Computed values

Lu5Ni2Sb in I4/mcm by r2SCAN meta-GGA => B$_0$ 75 GPa
cubic boron phosphide, temperature: 300 by HSE06 hybrid DFT => phonon thermal conductivity along c at 300 K from Boltzmann transport calculations with the HSE06 hybrid functional 554.73 W/m·K; vs measured: thermal conductivity 540 W/(m K)
Ni5Rh4 in I4/mmm by DFT-LDA => formation enthalpy 0.1 eV atom⁻¹
monoclinic Mg$_3$Te$_2$Se in Cc by r2SCAN+rVV10 => mass density 3.67 g/cm^3, ΔE vs. competing phases 18 meV atom⁻¹, crystal binding energy relative to isolated atoms 3.35 eV atom⁻¹
Y4HfN5 in I4 by r2SCAN meta-GGA => magnetic moment 0.0 μ_B/atom
tetragonal PbBiO$_2$I (lead bismuth oxyiodide) in I4mm by HSE06 hybrid DFT => calculated minimum direct band gap 3.09 eV
hexagonal CeOBr$_2$ in P6$_3$/mmc by HSE06+D3 => magnetic moment 0.0 μ_B/atom
orthorhombic Zr$_3$InH$_2$ in Ama2 by r2SCAN meta-GGA => calculated band gap 0.0 eV
tetragonal CaCuSeF in P4/nmm by r2SCAN+rVV10 => mean atomic volume 16 Å^3/atom
Cu3AsS4 in I-42m by r2SCANh => magnetic moment 0.0 μ_B/atom
Ca4Cu in C2/m by phonons alone in r2SCAN, at 300 K => r2SCAN electron mean free path at 300 K 10.8 nm
orthorhombic MgCo$_2$Mn$_2$O$_8$ in Imm2 by r2SCAN meta-GGA (remark: the magnetic order is undecided) => magnetic moment 0.5 μ_B/atom